| Compound | Symmetry | Method | Optical absorption per unit volume of a small spherical particle in water between 400 and 700 nm [μm²/μm³] | Optical absorption per unit volume of a small spherical particle in water between 700 and 1350 nm [μm²/μm³] |
|---|---|---|---|---|
| Zr2InS | R3m | r2SCAN | 14 | 4.5 |
| NaAuSn | Pnma | r2SCAN | 19 | 5.4 |
| Mg8AuGa2 | C2/m | r2SCAN | 8.5 | 2.8 |
| Y8InSe4 | I4/m | r²SCAN+rVV10 | 24 | 7.9 |